Calculated properties

Task: estimate the r2SCAN result for magnesia.
Answer: shear modulus G 135 GPa and Young's modulus (Y) 319 GPa
In the lab, it shows a shear modulus of 130.3 GPa (periclase, 298 K, isotropic average) and a Young's modulus of 300 GPa (rock-salt).